DFT results

Cs2NiAs2 [P2_1/c] by r²SCAN => maximum on-site magnetic moment 0.02 μ_B, magnetisation μ_0M 0.02 T
Ti2Fe3Si [P6_3/mmc] by PBEsol => maximum on-site magnetic moment 1.43 μ_B, magnetisation μ_0M 0.56 T, absolute value of the spin polarization at E_F 14 %, E(lowest non-FM order) − E(FM) 6 meV per magnetic atom
Mn4Ni [I4/m] by r²SCAN => maximum on-site magnetic moment 3.73 μ_B, magnetisation μ_0M 0.00 T, absolute value of the spin polarization at E_F 0.00 %, E(lowest non-FM order) − E(FM) -132 meV per magnetic atom
SrMgFe2 [I4/mmm] by r²SCAN (remark: the magnetic order is undecided) => maximum on-site magnetic moment 2.85 μ_B, magnetisation μ_0M 0.64 T, absolute value of the spin polarization at E_F 30 %, E(lowest non-FM order) − E(FM) 0.0 meV per magnetic atom
Li2BaFeAlAs3 [Pmmn] by r²SCAN => maximum on-site magnetic moment 2.92 μ_B, magnetisation μ_0M 0.00 T, absolute value of the spin polarization at E_F 0.00 %, E(lowest non-FM order) − E(FM) -338 meV per magnetic atom
MnAlTaO6 [P4_2nm] by HSE06 => maximum on-site magnetic moment 2.60 μ_B, magnetisation μ_0M 0.00 T, E(lowest non-FM order) − E(FM) -1 meV per magnetic atom
Sc2MoN [P2_1/m] by r²SCAN (remark: the magnetic order is undecided) => maximum on-site magnetic moment 0.19 μ_B, magnetisation μ_0M 0.00 T, absolute value of the spin polarization at E_F 0.00 %, E(lowest non-FM order) − E(FM) -2 meV per magnetic atom
LaMnB [P4/nmm] by r2SCAN+rVV10 (remark: the magnetic order is undecided) => maximum on-site magnetic moment 2.22 μ_B, magnetisation μ_0M 0.49 T, absolute value of the spin polarization at E_F 12 %, E(lowest non-FM order) − E(FM) -1 meV per magnetic atom